At the LDA level, a (0001) slab of GeSi5 [No. 155] (12.7-Å-thick slab passivated with hydrogen) shows an E_vac − E_CBM of 3.62 eV. At the SG4 level, SnGe3STe2Se [P1] shows a polycrystalline shear modulus in the Voigt-Reuss-Hill approximation of 27.34 GPa, an E_Hill of 68.95 GPa, an ω_max(Γ) of the simulation cell of 200.2 1/cm, a Poisson's ratio νH in the Hill approximation of 0.261, a polycrystalline P-wave velocity of 3.747 km/s and a polycrystalline shear wave velocity of 2.131 km/s. According to PET-OMat-S (machine-learned potential), Zn2HgCdTe4 [No. 82] has an enthalpy of formation of -0.39 eV per atom. At the GW (G0W0@r2SCAN) level, a neutral Ga vacancy defect (site 2 of 2) in SnGa2Mg3O8 [No. 8] (28-atom supercell) shows a calculated maximum bandgap in the neighbourhood of the Fermi energy of 2.071 eV and a calculated energy separation between the highest filled and lowest empty states of 1.266 eV. At the r²SCAN level, CrTi4Zr2N7 [No. 139] (remark: not the ground state) shows a unit-cell parameter a of 3.090 Å and a unit-cell edge length c of 30.26 Å. At the OFR2 level, Ga2Nb2Ti [No. 127] shows an average DOS within approximately ±0.4 eV of the Fermi level of 0.768 states/eV per atom. At the GW (G0W0@r2SCAN) level, SnK2Br4 [No. 12] shows a calculated direct gap Eg,dir of 4.228 eV. At the optB88-vdW level, a (110) slab of TcCs2Br6 [No. 225] (slab thickness = 3.7 Å) shows a calculated band gap of 0.00 eV. At the GGA-PBEsol level, neutral Ga on the In site (next to 1 In and 3 S) in GaInSTe [No. 6] (32-atom supercell) shows a mean outward relaxation of the nearest neighbours around the defect of -0.147 Å and a largest displacement of a host atom of 0.200 Å. According to LDA, Zn-site In in Sn2ZnCdRb4 [No. 12] (1/4 substitution) (remark: doubtful: it includes the strain energy of another functional's geometry) has a substitution energy E_sub of -0.15 eV. According to HSEsol, a (100) slab of GdRbTe4 [No. 125] (slab thickness = 6.8 Å) has a calculated band gap of 1.53 eV. According to BLYP, lithium sodium carbonate [No. 194] (remark: doubtful: it includes the strain energy of another functional's geometry) has a formation energy referenced to the P63/mmc phases of Na2CO3 and Li2CO3 of 63.02 meV per atom.